First-principles data

At the r²SCAN level, Mg<sub>8</sub>ZnN<sub>6</sub> (space group #2) shows an energy of formation of -0.76 eV/atom.
According to r²SCAN, ScCo<sub>2</sub>Ni<sub>2</sub>InSn<sub>2</sub> (space group #115) (remark: the magnetic order is undecided) has a largest atomic moment of 1.48 μB, a magnetisation of 0.00 T, a size of the spin polarisation at Fermi level of 0.00 % and a lead of parallel spins over the best other order of -2 meV per magnetic atom.
At the r²SCAN+rVV10 level, the ordered InAs<sub>0.75</sub>P<sub>0.25</sub> (100) surface (space group #25) shows a surface energy of 0.73 J/m2.
According to r²SCAN, Ra<sub>2</sub>ZrS<sub>4</sub> (space group #139) (remark: no self-trapped carrier was found) has an electron self-trapping energy of 0.00 eV and a self-trapping energy of an electron on a metal or metalloid of 0.00 eV.